Computed values

KCu3Se2 in C2/m by r2SCAN meta-GGA -> clamped-ion permittivity ε∞ computed with the r2SCAN functional 8.30
AlPO4 (aluminium orthophosphate) in Cmcm by r2SCAN meta-GGA -> density 3.49 g/cm³, energy relative to competing phases 55 meV/atom, cohesive energy 5.86 eV/atom; vs lab value: AlPO4 (berlinite, P3121): density 2.64 g/cm³
VSbO4 (vanadium antimonate) in P1 by r²SCAN+rVV10 -> formation enthalpy -2.08 eV/atom
SiONH in Cc by HSE06 hybrid DFT -> formation enthalpy -1.57 eV/atom
AgFe3Se5 in Pc by r2SCAN meta-GGA -> formation enthalpy -0.33 eV/atom
Rb2CrO4 (dirubidium chromate) in C2/m by r2SCAN meta-GGA -> formation enthalpy -2.13 eV/atom; vs lab value: Rb2CrO4 (Pnma): formation enthalpy -338 kcal/mol, or -2.094 eV/atom (298 K)
Ba2CrMn3P4 in P42/mcm by r²SCAN+rVV10 (remark: the magnetic order is undecided) -> highest magnetic moment on any atom 3.63 μ_B, μ_0M_s 0.00 T, absolute spin polarisation at the Fermi level 0.0 %
defect chalcopyrite CdGa2Te4 in I-4, start: r²SCAN by GW (G₀W₀@r²SCAN) -> theoretical VBM–CBM gap 2.28 eV
Mn5FeSi2 in P-4m2 by r2SCAN meta-GGA -> highest magnetic moment on any atom 3.08 μ_B, μ_0M_s 0.38 T, absolute spin polarisation at the Fermi level 99 %
Ca2Pt2Ge in C2/c by DFT (PBE) -> formation enthalpy -0.95 eV/atom
GdWB4 in Cmmm by DFT (PBE) -> formation enthalpy -0.57 eV/atom
BiSCl (bismuth thiochloride) in P63mc by r²SCAN+rVV10 -> total magnetic moment per atom 0.00 μB per atom